Formula  System  Theory  Mean electron effective mass [m_e]
alpha-gallium arsenate  +2% biaxial (0001) strain at constant perpendicular cell length  PBE  0.45